Simulation summary

Calculations on V_Si near the interface of SiO₂ on polar 4H-SiC surfaces (interface model 4) (SiO₂ on carbon-face (0001̄) 4H-SiC, site in the SiC 6.4 Å away from interface 2, with 4 nearest-neighbour C) with r2SCAN meta-GGA (remark: one site in one model; the same calculation in HSE06 missed its lab check) yield an E(-1/-2) − E_V in terms of the 4H-SiC valence band edge of 2.06 eV and an E(-2/-3) − E_V in terms of the 4H-SiC valence band edge of 2.43 eV.